Calculated properties

| formula | space group | system | functional | remark | activation energy of diffusion at a fixed vacancy concentration [eV] |
|---|---|---|---|---|---|
| cubic Al1 Sc1 | Pm-3m | La diffusion by exchange with a vacancy, starting from La_Al + V_Al, lowest-energy pair with La moved to the Sc site | RPBE on r2SCAN geometries | the same calculation in r2SCAN missed its lab check; the whole cell distorts, so it may depend on the cell's size; may not be converged with the cell's size; an upper bound | 1.67 |
| cubic Al2 Pt1 | Fm-3m | Ta diffusion by exchange with a vacancy, substitutional on the Al site, paired with V_Al | optB86b-vdW on r2SCAN geometries | the same calculation in r2SCAN missed its lab check | 1.21 |